r2SCAN predicts that a (110)-oriented surface of Gd₃Al₅O₁₂ garnet has a valence band maximum below the vacuum level of 6.47 eV.

r2SCAN gives Na₄Ge₂Se₅ in P1̄, no. 2 an ε_elec from r2SCAN of 5.16.

HSE06 gives Mg₄Nb₆O₁₉ in I23, no. 197 a theoretical smallest direct gap of 3.84 eV and a theoretical E_gap with SO coupling of 3.84 eV.

HSE06 gives CaMg₂Bi₂ in P3̄m1, no. 164 a theoretical smallest direct gap of 1.08 eV and a theoretical E_gap with SO coupling of 0.47 eV.

GW (G0W0 from r2SCAN) gives In₂GeTe in I4̄2d, no. 122 (start: r²SCAN) a theoretical band-gap energy of 0.31 eV.

r2SCAN predicts that the (112) surface of Pd12ZnBi3 in P4/mmm has an E_vac − EF of 4.43 eV.

r2SCAN+rVV10 gives MgAl₂GeN₄ in I4̄2m, no. 121 an atomic volume of 11.0 A^3/atom.

HSE06 predicts that Bi24PtAs7S48 in P1 has a theoretical smallest direct gap of 1.51 eV.